{"compound": "PrIr3B2", "space_group": "P6/mmm", "system": "face: (0 0 1)", "method": "GGA-PBEsol", "share of the equilibrium shape on {001} [%]": 0.0}